Q: What does HSE06 give for PbSn₂ZnTe₄ [P2/m, No. 10] (remark: doubtful: it includes the strain energy of another functional's geometry)?
A: The formation energy is -0.3 eV/atom.

Q: What does rev-vdW-DF2 give for NbPd2Au [R-3m] (remark: doubtful: it includes the strain energy of another functional's geometry)?
A: The formation energy is -0.2 eV/atom.

Q: What does optB88-vdW give for ordered Mg₀.₅Zn₀.₅TiPt₂ [R3̄m, No. 166] (remark: doubtful: it includes the strain energy of another functional's geometry)?
A: The formation energy is -0.9 eV/atom.

Task: estimate the r2SCAN result for Ti₂FeCo₂ [Immm, No. 71] (remark: doubtful: it includes the strain energy of another functional's geometry).
Answer: formation energy -0.1 eV/atom

Task: estimate the optPBE-vdW result for ordered In₀.₅Ga₀.₅P₀.₅Sb₀.₅ [P222₁, No. 17].
Answer: formation energy -0.2 eV/atom

Task: estimate the rev-vdW-DF2 result for HfPtO4 [Cmmm] (started as Cmmm).
Answer: formation energy -2.2 eV/atom

Task: estimate the PBEsol result for V5CuC2 [Immm].
Answer: formation energy -0.3 eV/atom

Q: What does HSE06 give for AcLaTl₂Te₃Se [P1, No. 1]?
A: The formation energy is -1.4 eV/atom.

Q: What does r2SCAN give for TaVPd₄Ni₂ [C222, No. 21]?
A: The formation energy is -0.3 eV/atom.

Task: estimate the HSE06 result for MnSn₂TaO₈ [Imm2, No. 44] (remark: doubtful: it includes the strain energy of another functional's geometry).
Answer: formation energy -2.1 eV/atom

Task: estimate the r2SCAN result for Ba₂CaMoO₆ [I4/m, No. 87].
Answer: formation energy -3.0 eV/atom

Task: estimate the HSE06 result for TlGeSbBr6 [P312].
Answer: formation energy -0.7 eV/atom

Q: What does HSE06 give for Ti₅Ta [P6̄2m, No. 189] (remark: doubtful: it includes the strain energy of another functional's geometry)?
A: The formation energy is 0.1 eV/atom.

Q: What does r2SCAN give for Sc₂Pt₈P [P4/mmm, No. 123]?
A: The formation energy is -1.0 eV/atom.

Q: What does r2SCAN give for Mg₄Pd₃Zn [R3̄m, No. 166]?
A: The formation energy is -0.6 eV/atom.

Q: What does r2SCAN+rVV10 give for PtTaF₆ [C2/m, No. 12]?
A: The formation energy is -2.5 eV/atom.